DFT results

According to hybrid DFT (HSE06), SrPaMo2O8 (space group I-4) has a calculated least direct gap of 1.42 eV.
According to r²SCAN+rVV10, Rb3NdY2S6 (space group C2/m) (remark: 4f levels left out) has a calculated least direct gap of 2.92 eV.